Simulation summary

- HfTaMoSi6 in P2, monoclinic: PBEsol shortest Hf–neighbor distance in the first coordination shell 2.633 Å, longest center-to-vertex distance in the Hf coordination polyhedron 2.828 Å
- m-hafnium(IV) oxide: PBEsol shortest Hf–neighbor distance in the first coordination shell 2.041 Å, longest center-to-vertex distance in the Hf coordination polyhedron 2.229 Å
- ZrHfO4 in P21/c: PBEsol shortest Hf–neighbor distance in the first coordination shell 2.082 Å, longest center-to-vertex distance in the Hf coordination polyhedron 2.087 Å
- ordered Hf0.5Zr0.5S2 in P2/m, monoclinic: PBE+D3(BJ) shortest Hf–neighbor distance in the first coordination shell 2.538 Å, longest center-to-vertex distance in the Hf coordination polyhedron 2.542 Å
- HfTi2NbN4 in P2/m, monoclinic: PBE shortest Hf–neighbor distance in the first coordination shell 2.215 Å, longest center-to-vertex distance in the Hf coordination polyhedron 2.218 Å
- Hf2TiGeO8 in P2, monoclinic: r2SCAN shortest Hf–neighbor distance in the first coordination shell 2.032 Å, longest center-to-vertex distance in the Hf coordination polyhedron 2.110 Å
- Hf2VN3 in P2/m, monoclinic: PBEsol shortest Hf–neighbor distance in the first coordination shell 2.112 Å, longest center-to-vertex distance in the Hf coordination polyhedron 2.267 Å
- Hf2ZrS6 in C2/m, monoclinic: PBE+D3(BJ) shortest Hf–neighbor distance in the first coordination shell 2.534 Å, longest center-to-vertex distance in the Hf coordination polyhedron 2.538 Å
- HfWO5 in Pm, monoclinic: PBE shortest Hf–neighbor distance in the first coordination shell 1.973 Å, longest center-to-vertex distance in the Hf coordination polyhedron 2.175 Å
- HfZrTi2O8 in Cm: r2SCAN shortest Hf–neighbor distance in the first coordination shell 1.939 Å, longest center-to-vertex distance in the Hf coordination polyhedron 2.242 Å
- ordered Hf0.75Zr0.25N in C2/m, monoclinic: PBEsol shortest Hf–neighbor distance in the first coordination shell 2.226 Å, longest center-to-vertex distance in the Hf coordination polyhedron 2.250 Å
- HfGeSi4N8 in Pm: PBEsol shortest Hf–neighbor distance in the first coordination shell 1.950 Å, longest center-to-vertex distance in the Hf coordination polyhedron 2.034 Å
- Hf2SSeTe2 in Cm, monoclinic: PBE+D3(BJ) shortest Hf–neighbor distance in the first coordination shell 2.521 Å, longest center-to-vertex distance in the Hf coordination polyhedron 2.884 Å
- Sn2HfGeN4 in Cm, monoclinic: PBE shortest Hf–neighbor distance in the first coordination shell 2.037 Å, longest center-to-vertex distance in the Hf coordination polyhedron 2.094 Å
- HfTa2NbC4 in P2/m, monoclinic, +1.5% shear deformation between [010] and [001]: r2SCAN (remark: doubtful: a label or description may not fit the structure that was computed) shortest Hf–neighbor distance in the first coordination shell 2.270 Å, longest center-to-vertex distance in the Hf coordination polyhedron 2.290 Å
- Hf6CN3 in Pm, monoclinic: r2SCAN shortest Hf–neighbor distance in the first coordination shell 2.256 Å, longest center-to-vertex distance in the Hf coordination polyhedron 2.289 Å
- Hf2TiSiO8 in I-4m2, tetragonal, -2.4% uniaxial strain parallel to [110]: PBEsol (remark: doubtful) shortest Hf–neighbor distance in the first coordination shell 2.054 Å
- NaScHf2O6 in Pmm2, orthorhombic, under an applied pressure of 3 GPa: PBEsol (remark: doubtful) shortest Hf–neighbor distance in the first coordination shell 1.963 Å
- HfSn3O8 in C2/m, monoclinic: PBEsol shortest Hf–neighbor distance in the first coordination shell 2.072 Å, longest center-to-vertex distance in the Hf coordination polyhedron 2.077 Å
- SrHfSb6 in Cm, monoclinic: PBE shortest Hf–neighbor distance in the first coordination shell 2.955 Å
- HfTaSe4 in C2/m: PBE+D3(BJ) shortest Hf–neighbor distance in the first coordination shell 2.646 Å, longest center-to-vertex distance in the Hf coordination polyhedron 2.655 Å
- Hf3NiSi4 in Pm, monoclinic: PBEsol shortest Hf–neighbor distance in the first coordination shell 2.598 Å, longest center-to-vertex distance in the Hf coordination polyhedron 2.928 Å
- HfSnS2Se2 in Pm, monoclinic: PBE+D3(BJ) shortest Hf–neighbor distance in the first coordination shell 2.496 Å, longest center-to-vertex distance in the Hf coordination polyhedron 2.745 Å
- Li6Hf2O7 in C2/c: PBE shortest Hf–neighbor distance in the first coordination shell 2.032 Å, longest center-to-vertex distance in the Hf coordination polyhedron 2.153 Å
- HfZrN2O in Cm, monoclinic: r2SCAN shortest Hf–neighbor distance in the first coordination shell 2.051 Å, longest center-to-vertex distance in the Hf coordination polyhedron 2.357 Å
- HfZr2TiO8 in P2/m, monoclinic: r2SCAN shortest Hf–neighbor distance in the first coordination shell 2.080 Å, longest center-to-vertex distance in the Hf coordination polyhedron 2.090 Å
- SrHfRu4Si4 in C2/m, monoclinic: PBEsol shortest Hf–neighbor distance in the first coordination shell 3.090 Å, longest center-to-vertex distance in the Hf coordination polyhedron 3.489 Å
- Hf2ZrCN2 in C2, monoclinic: PBE shortest Hf–neighbor distance in the first coordination shell 2.266 Å, longest center-to-vertex distance in the Hf coordination polyhedron 2.322 Å
- Hf2Ti2VN5 in C2/m, monoclinic: r2SCAN shortest Hf–neighbor distance in the first coordination shell 2.112 Å, longest center-to-vertex distance in the Hf coordination polyhedron 2.281 Å
- Zr4Hf3N7 in C2/m: r2SCAN shortest Hf–neighbor distance in the first coordination shell 2.202 Å, longest center-to-vertex distance in the Hf coordination polyhedron 2.278 Å
- HfVNb2N4 in P2/m: LDA shortest Hf–neighbor distance in the first coordination shell 2.158 Å, longest center-to-vertex distance in the Hf coordination polyhedron 2.164 Å
- HfZr6CN6 in Cm: LDA shortest Hf–neighbor distance in the first coordination shell 2.228 Å, longest center-to-vertex distance in the Hf coordination polyhedron 2.267 Å